{"compound": "α-tin monoxide", "system": "Sn vacancy defect adjacent to a Na-on-Sn substitution", "method": "HSE06 hybrid DFT", "binding energy (positive if they attract) (Na_Sn(-1) + v_Sn(-2) → Na_Sn–v_Sn(-3)) [eV]": -0.17}
{"compound": "4H-silicon carbide", "space_group": "P6₃mc", "system": "F in an interstitial position adjacent to an As-on-Si substitution", "method": "r2SCAN meta-GGA", "binding energy (positive if they attract) (As_Si(+1) + F_i(+1) → As_Si–F_i(+2)) [eV]": -0.34, "binding energy (positive if they attract) (As_Si(+1) + F_i(-1) → As_Si–F_i(0)) [eV]": 0.52}
{"compound": "wurtzite ZnO", "space_group": "P63mc", "system": "N on O's site next to interstitial Li", "method": "PBE0", "remark": "N_O–Li_i(+4) may not be converged; the host may rearrange around N_O(+3)", "binding energy (positive if they attract) (N_O(+3) + Li_i(+1) → N_O–Li_i(+4)) [eV]": -1.14}
{"compound": "cubic diamond (carbon)", "system": "C vacancy adjacent to a C vacancy", "method": "HSE06 hybrid DFT", "binding energy (positive if they attract) (v_C(+1) + v_C(+1) → v_C–v_C(+2)) [eV]": 3.55, "binding energy (positive if they attract) (v_C(0) + v_C(+1) → v_C–v_C(+1)) [eV]": 4.00, "binding energy (positive if they attract) (v_C(0) + v_C(0) → v_C–v_C(0)) [eV]": 3.75, "binding energy (positive if they attract) (v_C(-1) + v_C(0) → v_C–v_C(-1)) [eV]": 3.67, "binding energy (positive if they attract) (v_C(-1) + v_C(-1) → v_C–v_C(-2)) [eV]": 2.84}